Computed values

- K2SrCd2Se4 (C2/m): r2SCAN+rVV10 shifted to the HSE06 gap b-axis refractive index at 589 nm 2.38, refractive index at 589 nm nearly parallel to a* 2.39, refractive index at 589 nm at 9° to the c axis 2.41